First-principles data

binary-encounter-Bethe (BEB) theory on G0W0 levels//ωB97X-D3(BJ) run on gaseous ZnMe(SH), name: methyl(sulfanyl)zinc (remark: not checked against measurements) finished: ionization rate constant Kiz for Maxwellian electrons at Te = 2 eV = 3.6e-16 m³/s, ionization rate constant Kiz for Maxwellian electrons at Te = 3 eV = 2.7e-15 m³/s, ionization rate constant Kiz for Maxwellian electrons at Te = 5 eV = 1.6e-14 m³/s, ionization rate constant Kiz for Maxwellian electrons at Te = 10 eV = 7.9e-14 m³/s
binary-encounter-Bethe (BEB) theory on G0W0 levels//ωB97X-D3(BJ) run on gaseous MoOCl(OMe), name: chloro(methoxo)oxomolybdenum (remark: not checked against measurements) finished: ionization rate constant Kiz for Maxwellian electrons at Te = 2 eV = 3.5e-16 m³/s, ionization rate constant Kiz for Maxwellian electrons at Te = 3 eV = 2.9e-15 m³/s, ionization rate constant Kiz for Maxwellian electrons at Te = 5 eV = 1.9e-14 m³/s, ionization rate constant Kiz for Maxwellian electrons at Te = 10 eV = 9.9e-14 m³/s
binary-encounter-Bethe (BEB) theory on Hartree-Fock orbitals with an ωB97M-V threshold run on gaseous YCl2(NiPr2), name: dichloro(diisopropylamido)yttrium (remark: not checked against measurements) finished: ionization rate constant Kiz for Maxwellian electrons at Te = 2 eV = 7.1e-16 m³/s, ionization rate constant Kiz for Maxwellian electrons at Te = 3 eV = 5.4e-15 m³/s, ionization rate constant Kiz for Maxwellian electrons at Te = 5 eV = 3.5e-14 m³/s, ionization rate constant Kiz for Maxwellian electrons at Te = 10 eV = 1.9e-13 m³/s
binary-encounter-Bethe (BEB) theory on G0W0 levels//ωB97X-D3(BJ) run on gaseous NbO(OMe), name: methoxooxoniobium (remark: not checked against measurements) finished: ionization rate constant Kiz for Maxwellian electrons at Te = 2 eV = 8.1e-16 m³/s, ionization rate constant Kiz for Maxwellian electrons at Te = 3 eV = 4.5e-15 m³/s, ionization rate constant Kiz for Maxwellian electrons at Te = 5 eV = 2.2e-14 m³/s, ionization rate constant Kiz for Maxwellian electrons at Te = 10 eV = 9.5e-14 m³/s
binary-encounter-Bethe (BEB) theory on G0W0 levels//ωB97X-D3(BJ) run on gaseous PHMe, name: hydrido(methyl)phosphorus (remark: not checked against measurements) finished: ionization rate constant Kiz for Maxwellian electrons at Te = 2 eV = 3e-16 m³/s, ionization rate constant Kiz for Maxwellian electrons at Te = 3 eV = 2.2e-15 m³/s, ionization rate constant Kiz for Maxwellian electrons at Te = 5 eV = 1.3e-14 m³/s, ionization rate constant Kiz for Maxwellian electrons at Te = 10 eV = 6e-14 m³/s
binary-encounter-Bethe (BEB) theory on G0W0 levels//ωB97X-D3(BJ) run on gaseous ScCp2(SiH3), name: bis(cyclopentadienyl)(silyl)scandium (remark: not checked against measurements) finished: ionization rate constant Kiz for Maxwellian electrons at Te = 2 eV = 1.7e-15 m³/s, ionization rate constant Kiz for Maxwellian electrons at Te = 3 eV = 1.1e-14 m³/s, ionization rate constant Kiz for Maxwellian electrons at Te = 5 eV = 5.8e-14 m³/s, ionization rate constant Kiz for Maxwellian electrons at Te = 10 eV = 2.6e-13 m³/s
binary-encounter-Bethe (BEB) theory on G0W0 levels//ωB97X-D3(BJ) run on gaseous W(CO)4(thf), name: tetracarbonyl(tetrahydrofuran)tungsten (remark: not checked against measurements) finished: ionization rate constant Kiz for Maxwellian electrons at Te = 2 eV = 2e-15 m³/s, ionization rate constant Kiz for Maxwellian electrons at Te = 3 eV = 1e-14 m³/s, ionization rate constant Kiz for Maxwellian electrons at Te = 5 eV = 4.9e-14 m³/s, ionization rate constant Kiz for Maxwellian electrons at Te = 10 eV = 2.2e-13 m³/s
binary-encounter-Bethe (BEB) theory on G0W0 levels//ωB97X-D3(BJ) run on gaseous WO2Br, name: bromodioxotungsten (remark: not checked against measurements) finished: ionization rate constant Kiz for Maxwellian electrons at Te = 2 eV = 2e-16 m³/s, ionization rate constant Kiz for Maxwellian electrons at Te = 3 eV = 1.9e-15 m³/s, ionization rate constant Kiz for Maxwellian electrons at Te = 5 eV = 1.4e-14 m³/s, ionization rate constant Kiz for Maxwellian electrons at Te = 10 eV = 7.5e-14 m³/s
binary-encounter-Bethe (BEB) theory on G0W0 levels//ωB97X-D3(BJ) run on gaseous Zr(OMe)3, name: trimethoxozirconium (remark: not checked against measurements) finished: ionization rate constant Kiz for Maxwellian electrons at Te = 2 eV = 1.4e-15 m³/s, ionization rate constant Kiz for Maxwellian electrons at Te = 3 eV = 6.9e-15 m³/s, ionization rate constant Kiz for Maxwellian electrons at Te = 5 eV = 3.3e-14 m³/s, ionization rate constant Kiz for Maxwellian electrons at Te = 10 eV = 1.5e-13 m³/s
binary-encounter-Bethe (BEB) theory on G0W0 levels//ωB97X-D3(BJ) run on gaseous GeH(OH)2, name: hydridodihydroxogermanium (remark: not checked against measurements) finished: ionization rate constant Kiz for Maxwellian electrons at Te = 2 eV = 2.1e-16 m³/s, ionization rate constant Kiz for Maxwellian electrons at Te = 3 eV = 1.6e-15 m³/s, ionization rate constant Kiz for Maxwellian electrons at Te = 5 eV = 1e-14 m³/s, ionization rate constant Kiz for Maxwellian electrons at Te = 10 eV = 5.2e-14 m³/s
binary-encounter-Bethe (BEB) theory on G0W0 levels//ωB97X-D3(BJ) run on gaseous Zr(vinyl)Cl3, name: trichloro(vinyl)zirconium (remark: not checked against measurements) finished: ionization rate constant Kiz for Maxwellian electrons at Te = 2 eV = 3.8e-16 m³/s, ionization rate constant Kiz for Maxwellian electrons at Te = 3 eV = 3.7e-15 m³/s, ionization rate constant Kiz for Maxwellian electrons at Te = 5 eV = 2.6e-14 m³/s, ionization rate constant Kiz for Maxwellian electrons at Te = 10 eV = 1.4e-13 m³/s
binary-encounter-Bethe (BEB) theory on G0W0 levels//ωB97X-D3(BJ) run on gaseous SiF2(NH2)2, name: diaminodifluorosilane (remark: not checked against measurements) finished: ionization rate constant Kiz for Maxwellian electrons at Te = 2 eV = 1.2e-16 m³/s, ionization rate constant Kiz for Maxwellian electrons at Te = 3 eV = 1.1e-15 m³/s, ionization rate constant Kiz for Maxwellian electrons at Te = 5 eV = 8.7e-15 m³/s, ionization rate constant Kiz for Maxwellian electrons at Te = 10 eV = 5.4e-14 m³/s
binary-encounter-Bethe (BEB) theory on G0W0 levels//ωB97X-D3(BJ) run on gaseous MnCl(CO)5, name: pentacarbonylchloromanganese (remark: not checked against measurements) finished: ionization rate constant Kiz for Maxwellian electrons at Te = 2 eV = 5.1e-16 m³/s, ionization rate constant Kiz for Maxwellian electrons at Te = 3 eV = 3.7e-15 m³/s, ionization rate constant Kiz for Maxwellian electrons at Te = 5 eV = 2.3e-14 m³/s, ionization rate constant Kiz for Maxwellian electrons at Te = 10 eV = 1.3e-13 m³/s
binary-encounter-Bethe (BEB) theory on G0W0 levels//ωB97X-D3(BJ) run on gaseous PHBr2, name: dibromophosphine (remark: not checked against measurements) finished: ionization rate constant Kiz for Maxwellian electrons at Te = 2 eV = 4.2e-16 m³/s, ionization rate constant Kiz for Maxwellian electrons at Te = 3 eV = 3.5e-15 m³/s, ionization rate constant Kiz for Maxwellian electrons at Te = 5 eV = 2.2e-14 m³/s, ionization rate constant Kiz for Maxwellian electrons at Te = 10 eV = 1e-13 m³/s
binary-encounter-Bethe (BEB) theory on G0W0 levels//ωB97X-D3(BJ) run on gaseous Sb(OMe)3, name: trimethoxoantimony (remark: not checked against measurements) finished: ionization rate constant Kiz for Maxwellian electrons at Te = 2 eV = 3.7e-16 m³/s, ionization rate constant Kiz for Maxwellian electrons at Te = 3 eV = 3.2e-15 m³/s, ionization rate constant Kiz for Maxwellian electrons at Te = 5 eV = 2.2e-14 m³/s, ionization rate constant Kiz for Maxwellian electrons at Te = 10 eV = 1.2e-13 m³/s
binary-encounter-Bethe (BEB) theory on G0W0 levels//ωB97X-D3(BJ) run on gaseous WCl5(NEtMe), name: pentachloro(ethylmethylamido)tungsten (remark: not checked against measurements) finished: ionization rate constant Kiz for Maxwellian electrons at Te = 2 eV = 7.5e-16 m³/s, ionization rate constant Kiz for Maxwellian electrons at Te = 3 eV = 6.7e-15 m³/s, ionization rate constant Kiz for Maxwellian electrons at Te = 5 eV = 4.6e-14 m³/s, ionization rate constant Kiz for Maxwellian electrons at Te = 10 eV = 2.4e-13 m³/s
binary-encounter-Bethe (BEB) theory on G0W0 levels//ωB97X-D3(BJ) run on gaseous HfCpH, name: (cyclopentadienyl)hydridohafnium (remark: not checked against measurements; a ground state's spin is unsure; spin-contaminated; a structure keeps a stray imaginary mode) finished: ionization rate constant Kiz for Maxwellian electrons at Te = 2 eV = 2.4e-15 m³/s, ionization rate constant Kiz for Maxwellian electrons at Te = 3 eV = 1.1e-14 m³/s, ionization rate constant Kiz for Maxwellian electrons at Te = 5 eV = 4.5e-14 m³/s, ionization rate constant Kiz for Maxwellian electrons at Te = 10 eV = 1.7e-13 m³/s
binary-encounter-Bethe (BEB) theory on G0W0 levels//ωB97X-D3(BJ) run on gaseous Si(SiH3)F2, name: difluoro(silyl)silicon (remark: not checked against measurements) finished: ionization rate constant Kiz for Maxwellian electrons at Te = 2 eV = 2.2e-16 m³/s, ionization rate constant Kiz for Maxwellian electrons at Te = 3 eV = 1.7e-15 m³/s, ionization rate constant Kiz for Maxwellian electrons at Te = 5 eV = 1.1e-14 m³/s, ionization rate constant Kiz for Maxwellian electrons at Te = 10 eV = 6.2e-14 m³/s
binary-encounter-Bethe (BEB) theory on Hartree-Fock orbitals with an ωB97M-V threshold run on gaseous SiF3(hmds), name: (bis(trimethylsilyl)amino)trifluorosilane (remark: not checked against measurements) finished: ionization rate constant Kiz for Maxwellian electrons at Te = 2 eV = 3.3e-16 m³/s, ionization rate constant Kiz for Maxwellian electrons at Te = 3 eV = 3.4e-15 m³/s, ionization rate constant Kiz for Maxwellian electrons at Te = 5 eV = 2.7e-14 m³/s, ionization rate constant Kiz for Maxwellian electrons at Te = 10 eV = 1.7e-13 m³/s
binary-encounter-Bethe (BEB) theory on G0W0 levels//ωB97X-D3(BJ) run on gaseous Sn(SMe)4, name: tetrakis(methanethiolato)tin (remark: not checked against measurements) finished: ionization rate constant Kiz for Maxwellian electrons at Te = 2 eV = 1.5e-15 m³/s, ionization rate constant Kiz for Maxwellian electrons at Te = 3 eV = 1e-14 m³/s, ionization rate constant Kiz for Maxwellian electrons at Te = 5 eV = 5.8e-14 m³/s, ionization rate constant Kiz for Maxwellian electrons at Te = 10 eV = 2.7e-13 m³/s
binary-encounter-Bethe (BEB) theory on G0W0 levels//ωB97X-D3(BJ) run on gaseous Al(SH), name: (sulfanyl)aluminium (remark: not checked against measurements) finished: ionization rate constant Kiz for Maxwellian electrons at Te = 2 eV = 6.7e-16 m³/s, ionization rate constant Kiz for Maxwellian electrons at Te = 3 eV = 4.1e-15 m³/s, ionization rate constant Kiz for Maxwellian electrons at Te = 5 eV = 2e-14 m³/s, ionization rate constant Kiz for Maxwellian electrons at Te = 10 eV = 8.2e-14 m³/s
binary-encounter-Bethe (BEB) theory on G0W0 levels//ωB97X-D3(BJ) run on gaseous B(OiPr), name: isopropoxoboron (remark: not checked against measurements) finished: ionization rate constant Kiz for Maxwellian electrons at Te = 2 eV = 2.9e-16 m³/s, ionization rate constant Kiz for Maxwellian electrons at Te = 3 eV = 2.2e-15 m³/s, ionization rate constant Kiz for Maxwellian electrons at Te = 5 eV = 1.4e-14 m³/s, ionization rate constant Kiz for Maxwellian electrons at Te = 10 eV = 7.6e-14 m³/s
binary-encounter-Bethe (BEB) theory on G0W0 levels//ωB97X-D3(BJ) run on gaseous Sn(vinyl)4, name: tetravinyltin (remark: not checked against measurements) finished: ionization rate constant Kiz for Maxwellian electrons at Te = 2 eV = 8.2e-16 m³/s, ionization rate constant Kiz for Maxwellian electrons at Te = 3 eV = 6.4e-15 m³/s, ionization rate constant Kiz for Maxwellian electrons at Te = 5 eV = 3.9e-14 m³/s, ionization rate constant Kiz for Maxwellian electrons at Te = 10 eV = 1.9e-13 m³/s
binary-encounter-Bethe (BEB) theory on G0W0 levels//ωB97X-D3(BJ) run on gaseous ScCl2(OiPr), name: dichloro(isopropoxo)scandium (remark: not checked against measurements) finished: ionization rate constant Kiz for Maxwellian electrons at Te = 2 eV = 3.7e-16 m³/s, ionization rate constant Kiz for Maxwellian electrons at Te = 3 eV = 3.6e-15 m³/s, ionization rate constant Kiz for Maxwellian electrons at Te = 5 eV = 2.6e-14 m³/s, ionization rate constant Kiz for Maxwellian electrons at Te = 10 eV = 1.4e-13 m³/s